| Compound | Space group | System | Method | Remark | Result | measured |
|---|---|---|---|---|---|---|
| CdF6GaIn | P312 | neutral F_i defect, 27-atom cell | DD-RSH-CAM | doubtful | computed widest DOS gap near the Fermi level EF 3.874 eV | - |
| HfO3Sr | Cmcm | - | BLYP | - | computed widest DOS gap near the Fermi level EF 4.064 eV; computed occupied-unoccupied gap 4.064 eV | HfO3Sr (cubic perovskite, Pm-3m): band gap 6.1 eV |
| AgBSe2 | - | (110) surface slab, about 8 Å thick (on the ordered crystal's own axes), with S for the outermost Se | hybrid DFT (HSE06) | - | computed VBM–CBM gap 2.66 eV | - |
| Hf2S4Se2V | C2/m | atomically thin sheet, 2 layers | HSEsol | doubtful | computed VBM–CBM gap 0.46 eV | - |